First-principles data

compound, space group, system, functional, remark, result
Ti2ZnAl3, P63/mmc, -, r²SCAN, -, DOS within ~0.4 eV of E_F 0.606 states/eV per atom
AgMgTi4Zr6, No. 139, -, GGA-PBEsol, -, DOS within ~0.4 eV of E_F 1.125 states/eV per atom
MoSi8VW2, No. 47, -, LDA, -, DOS within ~0.4 eV of E_F 0.259 states/eV per atom
Mg2O3S3ScW, No. 1, -, SCAN+rVV10, -, DOS within ~0.4 eV of E_F 0.236 states/eV per atom
Pd2B, Pnnm, -, GGA-PBEsol, -, DOS within ~0.4 eV of E_F 0.267 states/eV per atom
Mg3Nb2Pt6Ta, No. 65, -, MS-PBEl, -, DOS within ~0.4 eV of E_F 0.398 states/eV per atom; mixing energy relative to MgTaPt2 and MgNbPt2 in the P4/mmm structure -1.707 meV atom⁻¹
B4TaZr, No. 191, 2/2 SL, GGA-PBEsol, -, DOS within ~0.4 eV of E_F 0.191 states/eV per atom
CuGaHf, No. 187, in the HfAuGa lattice, SCAN+rVV10, doubtful: it relaxed to a cell whose proportions differ from the given one's by over 8%, DOS within ~0.4 eV of E_F 0.350 states/eV per atom
Ti4Rh3Au5, C2/m, -, WC, -, DOS within ~0.4 eV of E_F 1.034 states/eV per atom
Hf5S6Ti, No. 189, -, r²SCAN, -, DOS within ~0.4 eV of E_F 0.129 states/eV per atom
C3Ge3SiSn3, No. 8, -, HSE06, -, DOS within ~0.4 eV of E_F 0.162 states/eV per atom
Al2Au3Ca, No. 191, -, MS-PBEl, doubtful, DOS within ~0.4 eV of E_F 0.388 states/eV per atom
Mn2S6Ta, No. 12, -, r²SCAN-L, -, DOS within ~0.4 eV of E_F 0.386 states/eV per atom; near-E_F spin polarization -61.87 %; highest spin magnetic moment among all atomic sites 2.661 μB
RuTi, No. 123, -, HISS, -, DOS within ~0.4 eV of E_F 0.138 states/eV per atom
Cu2Ir2Pd, No. 12, -, r²SCAN, -, DOS within ~0.4 eV of E_F 0.746 states/eV per atom; highest Gamma-point phonon wavenumber of the calculated cell 254.1 cm⁻¹; mixing energy relative to Ir2Pd3 and Ir2Cu3 in the R-3m structure -43.91 meV atom⁻¹
Cu6In2Rh3Sn, No. 12, -, r²SCAN+D3(BJ)-ATM, -, DOS within ~0.4 eV of E_F 0.288 states/eV per atom; mixing energy relative to RhCu2In and RhCu2Sn in the P4/mmm structure -8.570 meV atom⁻¹
Ga2SSb, No. 12, -, vdW-DF-cx, -, DOS within ~0.4 eV of E_F 0.394 states/eV per atom
MgY2, No. 123, -, HSE06, -, DOS within ~0.4 eV of E_F 1.028 states/eV per atom
Pt4Zn6LiAu, I4/mmm, -, GGA-PBEsol, -, DOS within ~0.4 eV of E_F 0.222 states/eV per atom; Hill shear modulus 58.50 GPa; Young's modulus E in the Hill approximation 155.6 GPa; C11 224.4 GPa; C12 108.8 GPa; C13 133.0 GPa
CdSi, No. 62, in the MgSi lattice, r²SCAN-L, -, DOS within ~0.4 eV of E_F 0.254 states/eV per atom
C3Ge8Sn, No. 25, -, r²SCAN+SOC, -, DOS within ~0.4 eV of E_F 0.164 states/eV per atom
Ag2InO4Ti, No. 12, -, N12, not the ground state, DOS within ~0.4 eV of E_F 0.454 states/eV per atom; highest spin magnetic moment among all atomic sites 0.170 μB
Co2V3Zr, No. 42, -, TPSS, -, DOS within ~0.4 eV of E_F 1.218 states/eV per atom
AgSbSe3, No. 63, -, mBEEF, -, DOS within ~0.4 eV of E_F 0.173 states/eV per atom